Computed values

B3LYP run on LaLuNb2S8 (space group I-4) finished: computed bandgap = 2.18 eV